First-principles data

At the DFT-PBEsol level, the (100) surface of ScFe4As2 (P42/mnm) (t_film = 10.4 Å) shows a work function Φ of 4.58 eV.

According to DFT-r2SCAN, the (010) surface of Ti2VSi2Ge (Cmmm) (t_film = 10.7 Å) has a work function Φ of 3.84 eV.

At the DFT-HSE06 level, a slab model of the (101) surface of Nb5Al3 (ca. 11 Å thick) shows a work function Φ of 4.26 eV.

At the DFT-HSE06 level, the (100) surface of MoRh2 (Pnma) (t_film = 9.4 Å) shows a work function Φ of 4.66 eV.

According to DFT-PBEsol, the (100) surface of MoFePtNi (I-4m2) (t_film = 7.2 Å) has a work function Φ of 4.80 eV.

At the DFT-r2SCAN level, the (100) surface of Nb3Ru4Cu (I4/mmm) (t_film = 4.4 Å) shows a work function Φ of 4.49 eV.

According to DFT-HSE06, the (110) surface of Cu3BiSe4 (Pmn21) (t_film = 10.4 Å) has a work function Φ of 5.32 eV.

At the DFT-PBEsol level, the (110) surface of CrCuAl (P4/nmm) (t_film = 8.3 Å) shows a work function Φ of 4.90 eV.

At the DFT-PBEsol level, the (100) surface of WMnNi2 (I4/mmm) (t_film = 7.1 Å) shows a work function Φ of 4.53 eV.

At the DFT-r2SCAN level, the (100) surface of In3AsSb2 (Cmc21) (t_film = 8.7 Å) shows a work function Φ of 4.34 eV.

At the vdW-DF-cx level, a (010) film of BaSr2FeO5 (about 12 Å thick (on the ordered crystal's own axes)) (remark: doubtful) shows a work function Φ of 3.22 eV.

At the DFT-PBEsol level, the (110) surface of Y3Ru2Au (P4/mmm) (t_film = 12.0 Å) shows a work function Φ of 3.65 eV.

According to DFT-r2SCAN, the (001) surface of CaPtGe (P213) (t_film = 9.6 Å) has a work function Φ of 3.84 eV.

At the MS-B86bl level, the (11-20) surface of VTi3C3N (R3m) (t_film = 6.0 Å) shows a work function Φ of 3.50 eV.

At the r2SCAN+SOC level, the (10-10) surface of Ca3Pt2In3 (P-62m) (t_film = 19.1 Å) shows a work function Φ of 2.92 eV.

According to DFT-HSE06, a slab model of the (111) surface of Hf3Si (≈7 Å thick, Hf → Nb substitution at the outermost Hf sites) has a work function Φ of 4.49 eV.